Ca2MgBiSb (Cmc21), conduction electrons by HSE06 + spin-orbit coupling → Seebeck coefficient (1e+18 cm⁻³ doping, 600 K) -308 μV K⁻¹, Seebeck coefficient (1e+19 cm⁻³ doping, 600 K) -273 μV K⁻¹, Seebeck coefficient (1e+20 cm⁻³ doping, 600 K) -107 μV K⁻¹